Simulation summary

Task: estimate the DFT-r2SCAN result for a SnLa2S5(010) slab [Pbam].
Answer: surface energy σ 0.45 J/m2

Task: estimate the DFT-r2SCAN result for Ga13Sb8P5 [I-4].
Answer: volume per atom 25.2 Å³/atom